First-principles data

- amorphous InGaZnO4 of low density (5.24 g/cm³), O vacancy (charge +1; the missing O was bonded to 2 In and 1 Ga; nearest metals In at 2.4 Å, In at 2.5 Å, Ga at 3.1 Å, Ga at 3.1 Å and In at 3.5 Å): LAK on r2SCAN geometries (remark: not checked against measurements; a learned potential made the glass; this form is never the stable one in HSE06) standard deviation of the whole ESR pattern from In, Ga and H hyperfine splittings 79.8 mT, standard deviation of the whole ESR pattern from In, Ga and H hyperfine splittings (without the nucleus that adds most) 16.8 mT, participation ratio of the spin (as a share of a cell of about 170 atoms) 0.036